Within r2SCAN, Ag7ZnCr8Hf8S32 (space group Fmm2) is found to have a formation enthalpy of -1.20 eV atom⁻¹.
Li2Sr2Nb3O10 (space group I4/mmm) was studied in r2SCAN, where its formation enthalpy equals -2.99 eV atom⁻¹.
Sn2SiS6 (space group Ibam) was studied in r2SCAN+rVV10, where its formation enthalpy equals -0.50 eV atom⁻¹.
Tb3AuO6 (space group P-1) was studied in r2SCAN, where its formation enthalpy equals -3.01 eV atom⁻¹.
BiFe(BO3)2 (space group R-3) was studied in r2SCAN+U, where its formation enthalpy equals -2.13 eV atom⁻¹.
Within r2SCAN, CdZn2O3 (space group Cc) is found to have a formation enthalpy of -1.46 eV atom⁻¹.
Ca3AsP2 (space group P-62m) was studied in HSE06, where its formation enthalpy equals -1.18 eV atom⁻¹.
Sc6Ga2O (space group Fm-3m) was studied in r2SCAN+rVV10, where its formation enthalpy equals -1.07 eV atom⁻¹.